## orthorhombic VPtIn in Amm2
DFT-PBE results
formation energy: -0.2 eV/atom

## trigonal Ga3PAs2 in P3m1
DFT (LDA) results
remark: doubtful: it includes the strain energy of another functional's geometry
formation energy: -0.3 eV/atom

## In2GaP2As in I-4m2
DFT (LDA) results
formation energy: -0.3 eV/atom

## trigonal Hf2ZrSe6 in P-3m1
DFT-PBE results
remark: doubtful: it includes the strain energy of another functional's geometry
formation energy: -1.3 eV/atom

## rhombohedral In2SeS in R3m
DFT (LDA) results
formation energy: -0.5 eV/atom

## trigonal TaWSSe3 in P3m1
DFT (r2SCAN) results
remark: doubtful: it includes the strain energy of another functional's geometry
formation energy: -0.8 eV/atom

## AuHF2 in P4/mmm
PET-MAD-S 1.6 (machine-learned potential) results
formation energy: -0.6 eV/atom

## Pb3ZrTi2O9 in Pmm2
DFT-PBEsol results
formation energy: -2.4 eV/atom

## monoclinic Al4AsSb2P in Pm
PET-OMat-S (machine-learned potential) results
formation energy: -0.3 eV/atom

## HgZnTe2 in P3m1, P3m1 order with 17% unlike pairs
LAK results
remark: doubtful: it includes the strain energy of another functional's geometry
formation energy: -0.3 eV/atom

## rhombohedral BVCSn in R3m
PET-MAD-S 1.6 (machine-learned potential) results
remark: doubtful: it includes the strain energy of another functional's geometry
formation energy: 0.2 eV/atom

## orthorhombic ZrTaSi2 in Pmmm
DFT (r2SCAN) results
remark: doubtful: it includes the strain energy of another functional's geometry
formation energy: -0.3 eV/atom

## tetragonal MoGeSi in I4mm
DFT-PBEsol results
formation energy: -0.4 eV/atom

## tetragonal Ba4CaO5 in I4/mmm
SevenNet-0 (machine-learned potential) results
formation energy: -2.6 eV/atom

## orthorhombic NaBS2 in Pmc21
DFT-PBE results
formation energy: -0.6 eV/atom

## trigonal MgZnO2 in P3m1
DFT (r2SCAN) results
remark: doubtful: it includes the strain energy of another functional's geometry
formation energy: -2.2 eV/atom

## tetragonal Tl2Ba2CuO6
DFT (r2SCAN) results
remark: doubtful: it includes the strain energy of another functional's geometry
formation energy: -1.6 eV/atom

## TaNbO5 in P21/m
DFT-PBEsol results
formation energy: -2.8 eV/atom

## orthorhombic MnFeF4 in Cmmm
DFT-PBEsol results
formation energy: -2.1 eV/atom

## In2Al2PSb3 in Pmm2
SevenNet-l3i5 (machine-learned potential) results
formation energy: -0.2 eV/atom

## tetragonal W6RuPt in P4/mmm
DFT-PBEsol results
formation energy: 0.1 eV/atom

## trigonal In4B2P3Sb3 in P3m1
r²SCAN+rVV10 results
remark: doubtful: it includes the strain energy of another functional's geometry
formation energy: 0.0 eV/atom

## tetragonal V4Au5 in I4/mmm
PET-MAD-S 1.6 (machine-learned potential) results
formation energy: 0.0 eV/atom

## monoclinic W4Se5Te3 in Cm
rVV10 results
remark: doubtful: it includes the strain energy of another functional's geometry
formation energy: -0.2 eV/atom

## rhombohedral TaNb2VN4 in R3m
PET-MAD-S 1.6 (machine-learned potential) results
formation energy: -1.1 eV/atom

## rhombohedral Ti4NbN5 in R-3m
SCAN results
remark: doubtful: it includes the strain energy of another functional's geometry
formation energy: -1.8 eV/atom

## trigonal Si3C2Ge in P3m1
DFT-PBE results
formation energy: 0.2 eV/atom

## cubic Sr2TiPbO6 in Fm-3m
SevenNet-l3i5 (machine-learned potential) results
formation energy: -2.4 eV/atom

## monoclinic TiTa2Ge2Si4 in C2
DFT-PBEsol results
remark: doubtful: it includes the strain energy of another functional's geometry
formation energy: -0.5 eV/atom

## Pb2HfTiO6 in Amm2
r²SCAN+rVV10 results
remark: doubtful: it includes the strain energy of another functional's geometry
formation energy: -2.8 eV/atom

## MgSn2O4 in Imma
SevenNet-0 (machine-learned potential) results
formation energy: -1.8 eV/atom

## ZrCrCo2 in P63mc
DFT-PBE results
formation energy: -0.1 eV/atom